DFT results

Within r2SCAN+rVV10 on rescaled rev-vdW-DF2 geometries, one S_Si substitutional defect at 0.3 Å depth under the C49-TiSi$_2$(021) surface with Si termination (a < c < b axis convention, S leaves the site on relaxation) (remark: the same calculation in rev-vdW-DF2 missed its lab check on pure metals; the real surface would probably be partly covered by its own adatoms) is found to have a S_Si defect formation energy with chemical potentials from gas-phase H$_2$S minus H$_2$ for S and the elemental solid for Si of -1.66 eV and an impurity segregation energy, E(this site) − E(same site type 5.1 Å deep) of -2.19 eV.